- amorphous Si3N4 with 4.3 NH2 and 4.3 NH per nm², reaction RuO4 → RuO4* (in which the surface's Si-N bond parts) at a full inhibitor layer of acetic acid (bound by AcOH + NH2* → C2H3O2* + NH3; 4.3 per nm²), less one molecule per cell,, 1.16 nm² cell: r2SCAN+rVV10 (remark: not checked against measurements; from a constrained structure, not a true saddle; its edge-sharing tetrahedra may be unusually reactive; one patch of a glass that a learned potential made; other bonds change too; the slab has a lower form; the true top may be higher) transition-state energy relative to the separated reactants 1.00 eV, activation energy E_a referenced to the adsorbed state 1.69 eV, ΔE_TS, inhibited minus uninhibited surface, each at its best site 0.60 eV
- Ru(0001) with a (2×2) overlayer of 0.25 ML O in hcp hollow sites, reaction RuO4 → RuO3* + O*, in-plane cell area 1.01 nm², pressure of the gas 10 Pa: transition-state theory on optB88-vdW//r2SCAN+rVV10 (remark: r2SCAN+rVV10 missed its lab check on sticking probabilities; a lower, reacted state exists; its electronic state is in doubt) Arrhenius activation energy referenced to the adsorbed state at 250 °C 0.31 eV, log10 k_fwd (k_fwd in s⁻¹, adsorbed reactant) at 250 °C 10.0, log10 k_r (reverse reaction, k_r in s⁻¹) at 250 °C 11.7, base-10 logarithm of the per-site forward rate in s⁻¹ at 250 °C, assuming no reverse reaction 4.3